We ran DFT (r2SCAN) on tetragonal Sr$_{2}$CaPt$_{4}$In$_{3}$ [P$\bar{4}$m2] and found that its average net Bader charge per Sr atom is 1.45 e, its average net Bader charge per Ca atom is 1.32 e, its average net Bader charge per Pt atom is -1.35 e and its average net Bader charge per In atom is 0.39 e.
When La3NiPd2 [P21/m] is calculated with DFT (r2SCAN), the 4d-projected electron count per Pd site in the occupied bands is 9.2 and the palladium 4d band centre (filled states only, Fermi level at zero) is -3.46 eV.
We ran DFT (r2SCAN) on Ca2ScPt4Ge3 [P-4m2] and found that its 3d-projected electron count per Sc site in the occupied bands is 1.9, its scandium 3d band centre (filled states only, Fermi level at zero) is -2.70 eV, its 5d-projected electron count per Pt site in the occupied bands is 9.1, its platinum 5d band centre (filled states only, Fermi level at zero) is -3.89 eV, its 4s-projected electron count per Ge site in the occupied bands is 1.5 and its germanium 4s band centre (filled states only, Fermi level at zero) is -9.31 eV.
We ran DFT (r2SCAN) on tetragonal BaAgIn$_{2}$Sn [I4mm] and found that its small-sphere absorption in water over the 400–700 nm range is 13 μm²/μm³ and its small-sphere absorption in water over the 700–1350 nm range is 4.7 μm²/μm³.
We ran DFT (r2SCAN) on triclinic LaMnN$_{3}$ [P$\bar{1}$] and found that its stiffness matrix element C$_{24}$ is -8.7 GPa, its stiffness matrix element C$_{25}$ is 1.7 GPa, its stiffness matrix element C$_{26}$ is -29.6 GPa, its stiffness matrix element C$_{34}$ is -6.9 GPa, its stiffness matrix element C$_{35}$ is -17.8 GPa and its stiffness matrix element C$_{36}$ is -4.2 GPa.
When monoclinic Ca$_{2}$BiF [P2$_{1}$/c] is calculated with r2SCAN shifted to the HSE06 gap with spin–orbit coupling, the theoretical energy difference ΔE (absorption onset minus band gap) is 0.20 eV, the photon energy at which the direct absorption coefficient reaches 10 μm⁻¹ is 1.94 eV, the α$_{direct}$ at λ = 589 nm is 19 per μm and the limiting efficiency of a 0.5-micrometre-thick solar cell based on the direct absorption spectrum is 28.4 %.
We ran r2SCAN+U on triclinic MnV(PO$_{4}$)$_{2}$F$_{2}$ [P$\bar{1}$] and found that its average net Bader charge per Mn atom is 1.99 e, its average net Bader charge per V atom is 2.54 e, its average net Bader charge per P atom is 3.90 e, its average net Bader charge per O atom is -1.38 e and its average net Bader charge per F atom is -0.64 e.
We ran r2SCAN with spin–orbit coupling on trigonal ScPaTiO$_{6}$ [P$\bar{3}$1c] and found that its valence-band spin splitting Δ$_{v}$ is 0.00 meV, its valence-band spin-splitting coefficient α is 0.00 eV Å, its spin-orbit-induced spin splitting in the conduction band is 0.00 meV and its spin-splitting coefficient α$_{CB}$ is 0.00 eV Å.
When tetragonal Zn$_{5}$Ga [P4/mmm] is calculated with DFT (r2SCAN), the reflectance at 450 nm is 83 %, the reflectance at 550 nm is 85 %, the reflectance at 633 nm is 87 % and the reflectance at 650 nm is 88 %.
When tetragonal HfZrPd [I4mm] is calculated with DFT (r2SCAN), the reflectance at 450 nm is 55 %, the reflectance at 550 nm is 60 %, the reflectance at 633 nm is 62 % and the reflectance at 650 nm is 62 %.
When tetragonal Zr$_{4}$CoAu [P4/mmm] is calculated with DFT (r2SCAN), the Drude plasma frequency is 3.27 eV, the RMS Fermi velocity is 4.12 ×10⁵ m/s, the figure of merit ρ$_{0λ}$ is 20.9 ×10⁻¹⁶ Ω m², the ħω_p,min is 1.85 eV, the highest plasma frequency ω$_{p}$ in any direction is 3.79 eV and the ρλ along the most favorable axis is 15.3 ×10⁻¹⁶ Ω m².
We ran DFT (r2SCAN) on Sc2AuGa2 [P4/mbm] and found that its Drude plasma frequency is 3.21 eV, its RMS Fermi velocity is 3.83 ×10⁵ m/s, its figure of merit ρ$_{0λ}$ is 19.2 ×10⁻¹⁶ Ω m², its ħω_p,min is 2.93 eV, its highest plasma frequency ω$_{p}$ in any direction is 3.70 eV and its ρλ along the most favorable axis is 14.0 ×10⁻¹⁶ Ω m².
When orthorhombic BaSr$_{2}$Te$_{3}$ [Immm] is calculated with hybrid DFT (HSE06), the theoretical band gap E$_{g}$ is 2.37 eV.
We ran r2SCAN+U+rVV10 shifted to the HSE06 gap on NaIn3Cr2Cl9 [C2/m] and found that its theoretical energy difference ΔE (absorption onset minus band gap) is 0.02 eV, its photon energy at which the direct absorption coefficient reaches 10 μm⁻¹ is 0.73 eV, its α$_{direct}$ at λ = 589 nm is 1.9 per μm and its limiting efficiency of a 0.5-micrometre-thick solar cell based on the direct absorption spectrum is 14.3 %.
We ran DFT (r2SCAN) on tetragonal Rb$_{2}$PaMoO$_{6}$ [I4/mmm] and found that its average Bader volume of Rb is 20.7 Å³, its average Bader volume of Pa is 15.8 Å³, its average Bader volume of Mo is 9.6 Å³ and its average Bader volume of O is 13.5 Å³.
When monoclinic SrBi [C2/m] is calculated with r2SCAN+rVV10, the small-sphere absorption in water over the 400–700 nm range is 11 μm²/μm³ and the small-sphere absorption in water over the 700–1350 nm range is 3.8 μm²/μm³.
When monoclinic Ag$_{2}$CuNiF$_{6}$ [P2$_{1}$/c] is calculated with r2SCAN+U, the main component V$_{zz}$ of the EFG tensor at Ni is -2.85 ×10²¹ V/m², the η$_{Q}$(Ni) is 0.05, the magnitude of C$_{Q}$(Ni) is 11.2 MHz and the Ni NQR frequency ν$_{NQR}$ (highest line) is 5.58 MHz.
When monoclinic TiPd$_{6}$Zn$_{5}$ [P2/m] is calculated with DFT (r2SCAN), the main component V$_{zz}$ of the EFG tensor at Ti is -1.62 ×10²¹ V/m², the η$_{Q}$(Ti) is 0.27, the magnitude of C$_{Q}$(Ti) is 9.67 MHz and the Ti NQR frequency ν$_{NQR}$ (highest line) is 2.06 MHz.
When hexagonal Mg$_{3}$Ni$_{2}$AuIn$_{3}$ [P$\bar{6}$2m] is calculated with DFT (r2SCAN), the Drude plasma frequency is 4.72 eV, the RMS Fermi velocity is 7.56 ×10⁵ m/s, the figure of merit ρ$_{0λ}$ is 18.1 ×10⁻¹⁶ Ω m², the ħω_p,min is 4.42 eV, the highest plasma frequency ω$_{p}$ in any direction is 4.86 eV and the ρλ along the most favorable axis is 18.0 ×10⁻¹⁶ Ω m².
We ran DFT (r2SCAN) on tetragonal Pr$_{3}$Cu$_{2}$CmO$_{8}$ [P4mm] and found that its E$_{f}$ is -2.77 eV per atom.
We ran DFT (r2SCAN) on monoclinic VRh$_{8}$Ga$_{2}$ [C2/m] and found that its reflectance at 450 nm is 70 %, its reflectance at 550 nm is 71 %, its reflectance at 633 nm is 72 % and its reflectance at 650 nm is 72 %.
When monoclinic C$_{15}$H$_{20}$N$_{4}$ [C2/m] is calculated with r2SCAN+rVV10 shifted to the HSE06 gap, the n(589 nm) at 34° from c is 1.71, the index of refraction at 42° to the a-axis for a wavelength of 589 nm is 1.74 and the refractive index at 589 nm for light polarized along b is 1.77.
When monoclinic Y$_{5}$W$_{2}$O$_{12}$ [C2/m] is calculated with r2SCAN+U, the stiffness matrix element C$_{46}$ is 10.2 GPa.
We ran DFT (r2SCAN) on orthorhombic Ni$_{5}$RhIn$_{3}$Sn$_{3}$ [Pmm2] and found that its ε$_{2}$ at 3 eV excluding the intraband (Drude) term is 10 and its ε$_{2}$ at 5 eV excluding the intraband (Drude) term is 8.2.